crystal & symmetry & case & functional & remark & mean atomic volume [Å3/atom] \\
\hline
NbFeSn2O6 & P4/mmm, No. 123 & pressurized to 3 GPa & WC & doubtful & 12.1 \\